{"compound": "gas-phase ion-pair formation e⁻ + AlMe2(SMe) → AlMe2⁺ + SMe⁻ + e⁻", "method": "PBE0-D3(BJ)//ωB97X-D3(BJ)", "remark": "not checked against measurements", "thermochemical threshold energy at 0 K [eV]": 8.31}